First-principles data

| crystal | space group | case | method | result |
|---|---|---|---|---|
| LaCoZnGa2 | I-4m2 | - | PBEsol | near-Fermi-level density of states (DOS, window half-width ≈ 0.2 eV) 0.972 states/eV per atom; spin polarization around the Fermi energy -27.49 %; isotropic shear modulus μ (Hill approximation) 32.43 GPa; polycrystalline Young's modulus (Hill) 87.22 GPa; C11 144.8 GPa; C12 61.42 GPa |
| Ca3Pt4Zn | I4/mmm | - | PET-OMAD-S (machine-learned potential) | B0 99 GPa |
| BeHgZn2Te4 | I-4 | - | PBEsol | formation energy per atom -0.3 eV atom⁻¹ |
| Sb2AlAs3 | P-3m1 | - | MS1 | formation energy per atom 0.0 eV atom⁻¹ |
| YSc3In2N6 | P3m1 | biaxial ε∥ = +4.5%, (10-10) plane | HISS | calculated band gap Eg 1.8 eV |
| CrAlS3 | Cmc2_1 | - | optPBE-vdW | formation energy per atom -1.1 eV atom⁻¹ |
| Hf2PdAu3 | P4mm | - | r²SCAN | ab-plane electron-phonon resistivity at 300 K 14.18 μΩ·cm; ρph(300 K) along c 123.3 μΩ·cm; total EPC strength λ 0.203; mean free path of electrons at 300 K 12.67 nm |
| 2H-YCuO2 | P63/mmc | +1% biaxial strain in the (0001) plane | PBEsol | cell volume per atom 15 Å3/atom |